Computed values

compound  symmetry  system  theory  remark  result
Tl3TeO3F3  R3  thallium-site indium (In_Tl) (next to 3 F and 3 O), 1 in 9  WC  -  calculated largest energy gap near the Fermi level 1.048 eV; calculated E_gap (HOMO-LUMO) 1.048 eV
V2MoS6  C2/m  atomically thin sheet, 1 layer  rVV10  -  electronic density of states near the Fermi level (within about 0.2 eV) 0.448 states/eV per atom
LaB2C  R-3m  neutral La vacancy (3-fold site), 48-atom cell, from the pure elements  vdW-DF  doubtful: it includes the strain energy of another functional's geometry  E_f 4.30 eV
Ga3Al4P6As  R3m  neutral Al vacancy (site 4 of 4), 42-atom cell, from the pure elements  PBEsol  doubtful  E_f 4.96 eV